First-principles data

Task: estimate the r2SCAN meta-GGA result for the 13 non-hydroxyl O atoms (those within 4 Å of the defect) at interstitial H (charge +1; as a hydroxyl; nearest metals Zn at 2.3 Å, Zn at 2.3 Å, Zn at 2.5 Å, In at 2.6 Å and Ga at 2.9 Å) in amorphous InGaZnO4 (remark: not checked against measurements; a learned potential made the glass; without the cell's charged background, about 0.2 eV higher per unit of positive charge).
Answer: mean initial-state O 1s binding-energy shift (relative to the same atoms without the defect) 0.13 eV